Calculated properties

At the DD-RSH-CAM level, Zr substituting for Si in 3C-silicon carbide shows a distance from the Zr atom to its nearest neighbour, C (charge 0) of 2.10 Å and a displacement of the Zr atom from the lattice site (charge 0) of 0.01 Å.
At the DD-RSH-CAM level, Zr on C's site in C (space group Fd-3m) shows a distance from the Zr atom to its nearest neighbour, C (charge +1) of 1.88 Å, a displacement of the Zr atom from the lattice site (charge +1) of 0.45 Å, a distance from the Zr atom to its nearest neighbour, C (charge 0) of 1.87 Å, a displacement of the Zr atom from the lattice site (charge 0) of 0.48 Å, a distance from the Zr atom to its nearest neighbour, C (charge -1) of 1.90 Å and a displacement of the Zr atom from the lattice site (charge -1) of 0.09 Å.